Calculated properties

PBEsol gives V_Cu^{×} in TiCu2Al (P63/mmc, No. 194) (simulation box of 32 atoms) a density of states N(E) averaged over approximately EF ± 0.4 eV of 0.516 states/eV per atom.
PBEsol gives the (11-20) surface of BaReF6 (R-3m, No. 166) (slab thickness = 7.5 Å) a surface formation energy of 0.2 J/m².
PBEsol predicts that YIr4Ge6 (I-42m, No. 121) has a formation energy of -0.5 eV/atom.
WC predicts that the (10-10) surface of NaSrBi (P-62m, No. 189) (slab thickness = 14.4 Å) has a VBM depth below vacuum of 2.4 eV.
PBEsol predicts that the (110) surface of CsCl-type VTc (slab thickness = 10.6 Å) has a density of states N(E) averaged over approximately EF ± 0.2 eV of 0.750 states/eV per atom.
optB88-vdW gives Nb2Mo2AlC3 (P63/mmc, No. 194) a density of states N(E) averaged over approximately EF ± 0.4 eV of 0.494 states/eV per atom.
r2SCAN gives the (10-11) surface of Ag5Cu4 (P-3m1) (9.5 Å film) an average nearest-neighbor distance of 2.607 angstrom, a slab thickness between the outermost nuclei of 9.921 angstrom and a shortest interatomic contact of 2.425 angstrom.
r2SCAN predicts that Br substituting for O in 2H-YCuO2 (P63/mmc) (1 in 16) has an energy of substitution of 4.1 eV.
rev-vdW-DF2 predicts that a neutral N interstitial in CrAl7 (Fm-3m) (32-atom cell, Al-rich) (remark: doubtful: it includes the strain energy of another functional's geometry) has an E_form of -0.9 eV.
PBEsol gives Cs2HgF6 (Fm-3m, No. 225) (remark: without LO-TO splitting) a highest-frequency Γ mode without LO–TO splitting of 453 cm^-1.
PBEsol gives FeCoNi3 (P3m1, No. 156) a density of states N(E) averaged over approximately EF ± 0.4 eV of 1.216 states/eV per atom, a spin polarization P close to the Fermi level of -50.28 % and a maximum local spin moment of 2.381 Bohr magnetons.
SevenNet-0 (machine-learned potential) predicts that V_Se^{×} (site 1 of 3) in Hf2Sn2S5Se3 (Pm, No. 6) (24-atom supercell, elemental reference states) (remark: doubtful: it includes the strain energy of another functional's geometry) has an E_form of 0.9 eV.
LDA predicts that the (001) surface of Sc2TiO5 (Cmcm, No. 63) (slab thickness = 20.0 Å) has a VBM depth below vacuum of 7.6 eV.
r2SCAN+D3(BJ) predicts that Sb_S (site 4 of 4) in VSn3S4Te4 (P3m1, No. 156) (substitution level 1/12) (remark: doubtful: the cells may differ in a second way, such as a distortion that only some of them made, so their differences needn't come from the stated change) has a density of states N(E) averaged over approximately EF ± 0.4 eV of 0.561 states/eV per atom, a spin polarization P close to the Fermi level of 24.32 %, a M_tot per cell of 4.92 Bohr magnetons and a maximum local spin moment of 1.716 Bohr magnetons.
r2SCAN predicts that Sn substituting for Sb in Y8Sb3Te4S (R-3m) (1 in 6) has a density of states N(E) averaged over approximately EF ± 0.4 eV of 0.403 states/eV per atom.
HSE06 gives the (100) surface of YRh2B2C (I4/mmm, No. 139) (slab thickness = 7.5 Å) (remark: doubtful: it includes the strain energy of another functional's geometry) a surface formation energy of 2.0 J/m².
vdW-DF-cx predicts that Ba3CaPd2O6 (C2, No. 5) has an electron band mass of 0.76 m_e.
rVV10 gives Sn2TeS6 (P-31m, No. 162) an electron band mass of 0.43 m_e.
PBEsol predicts that the (100) surface of layered perovskite Sr2VO4 (slab thickness = 3.8 Å) has a workfunction of 1.8 eV.
PBEsol+U gives the (11-20) surface of AgCuF6 (R-3, No. 148) (slab thickness = 10.5 Å) a net magnetic moment μ of 0.0 Bohr magnetons per atom.
SOGGA gives LiCaUF8 (I-4, No. 82) a calculated maximum bandgap in the neighbourhood of the Fermi energy of 3.195 eV and a calculated energy separation between the highest filled and lowest empty states of 0.281 eV.
HSE06 gives the (0001) surface of ZrZn3 (P63/mmc, No. 194) (slab thickness = 6.5 Å) (remark: doubtful: it includes the strain energy of another functional's geometry) a surface formation energy of 1.5 J/m².
PBEsol gives a (11-20) film of WTi2VC4 (about 8 Å thick, with Ta for the outermost Ti) an average nearest-neighbor distance of 2.057 angstrom, a vertical distance between the top and bottom atoms of 6.312 angstrom and a nearest-neighbour distance from a substitution site to the rest of the slab of 2.052 angstrom.
HISS predicts that the (11-20) surface of zinc(II) selenide (R3m, No. 160) (slab thickness = 10.0 Å) has a calculated bandgap of 3.3 eV. In experiments on bulk ZnSe (phase not stated), the band gap is 2.82 eV (direct (Γ), extrapolated to 0 K).
PBEsol gives TmFe2Si2 (I4/mmm) a formation energy of -0.7 eV/atom.
HSE06 gives the (010) surface of Zr3Ru2Si4 (C2/m, No. 12) (slab thickness = 8.0 Å) a workfunction of 4.3 eV.
r2SCAN gives a neutral Y-on-Pt antisite (site 2 of 5) in Y2Pt8P (Cm) (33-atom cell, from the pure elements) an E_form of 0.9 eV.
rMS-RPBEl gives the (10-10) surface of PbSnSSe (R-3m, No. 166) (slab thickness = 3.6 Å) a VBM depth below vacuum of 4.5 eV.
HSE06 gives RbCdBiBr5Cl (P1) a formation energy of -1.2 eV/atom.
HSE06+D3(BJ) predicts that a free-standing 2D crystal of Hf2VS6 (R-3, No. 148) (2-layer-thick film) has a VBM depth below vacuum of 6.7 eV.
r2SCAN gives Ni_Sn^{×} (6-fold site) in CuNi3Sn2Sb (Cm, No. 8) (simulation box of 35 atoms) an average nearest-neighbor outward relaxation at the defect site of -0.111 angstrom and a largest displacement of a host atom of 0.290 angstrom.
HSE06+D3(BJ) gives Sb_Te (site 2 of 2) in Mo2SSe2Te (Cm, No. 8) (substitution level 1/4) a calculated maximum bandgap in the neighbourhood of the Fermi energy of 0.755 eV and a calculated energy separation between the highest filled and lowest empty states of 0.000 eV.